We ran r²SCAN on the (101) surface of Mg4ZnIn5 (P4/mmm) (12.6 Å film) and found that its vacuum work function is 3.82 eV.
When the (110) surface of Pd2InAl (P4/mmm) (4.3 Å film) is calculated with r²SCAN (remark: doubtful), the average DOS within approximately ±0.2 eV of the Fermi level is 0.523 states/eV per atom.
We ran HSE on the (100) facet of Ti<sub>2</sub>Pt<sub>3</sub>Zn (C2/m) (t<sub>film</sub> = 12.3 Å) and found that its vacuum work function is 4.18 eV.
We ran HSEsol on a substitutional Cu impurity at the Cr site in CrPt<sub>6</sub>In (P4/mmm) (1 in every 4 substituted) (remark: doubtful) and found that its total magnetic moment per cell is 11.78 μ_B.
When Cd3Y4Ag (P4/mmm) is calculated with r²SCAN, the average DOS within approximately ±0.4 eV of the Fermi level is 0.766 states/eV per atom.
We ran r²SCAN on a substitutional Co impurity at the Fe site in EuFe<sub>4</sub>P<sub>12</sub> (Im-3) (1 in every 8 substituted) (remark: doubtful: it includes the strain energy of another functional's geometry) and found that its energy of substitution is -0.85 eV.
When VIn3Ga (R-3m) is calculated with MACE-MPA-0 (machine-learned potential), the volume per atom is 23.5 Å³/atom.
We ran vdW-DF-C09 on a neutral native Mo interstitial in MoPd<sub>12</sub> (Im-3) (26-site supercell, μ_Pd at the Pd-rich limit) (remark: doubtful: it includes the strain energy of another functional's geometry) and found that its formation energy is 1.59 eV.